Simulation summary

Q: What does r2SCAN+rVV10 give for BiTh3Te2 (space group P-3m1)?
A: The crystal density is 11.06 g/cm3, the energy above the lowest-energy combination of other phases is 7 meV/atom, the cohesive energy per atom is 5.48 eV atom⁻¹ and the N(E$_{F}$) is 0.55 per eV per atom.

Task: estimate the vdW-DF-cx result for KGaTe$_{2}$ (space group C2/c).
Answer: theoretical bandgap 1.3 eV

Q: What does Boltzmann equation in r2SCAN+U give for CuHg3O4 (space group C2/c) (temperature: 300) (remark: without scattering by spins)?
A: The r2SCAN+U direction-averaged lattice thermal conductivity κ$_{L}$ at 300 K is 2.17 W/m·K, the κ$_{lat}$ along the lowest-conductivity axis (T = 300 K, BTE, r²SCAN+U) is 2.03 W/m·K and the κ$_{L}$,max/κ$_{L}$,min at 300 K from the r²SCAN+U phonon BTE is 1.22.

Task: estimate the r2SCAN+U result for Mg$_{2}$FeNb$_{2}$O$_{8}$ (space group C2/c).
Answer: theoretical bandgap 2.1 eV